r2SCAN+rVV10 gives cadmium antimonide (space group Pbca, #61) a compression modulus of 49 GPa.
DFT (r2SCAN) predicts that CuGaGeS4 (space group I-4) has a compression modulus of 53 GPa.
DFT (r2SCAN) predicts that SrAgSi (space group P-6m2) has a compression modulus of 54 GPa.
DFT (r2SCAN) predicts that GdPdPb (space group P-62m) has a compression modulus of 90 GPa.
r2SCAN+rVV10 gives Br4 Ge1 Na2 (space group Cmmm, #65) a compression modulus of 18 GPa.
DFT (r2SCAN) predicts that KTiTaO5 (potassium titanium tantalum oxide) (space group C2/m, #12) has a compression modulus of 83 GPa.
DFT (r2SCAN) gives Ge1 O6 Pb1 Te1 (space group P312, #149) a compression modulus of 116 GPa.
r2SCAN+rVV10 predicts that Ac2MgZn3Ge4 (actinium magnesium zinc germanide) (space group P-4m2, #115) has a compression modulus of 73 GPa.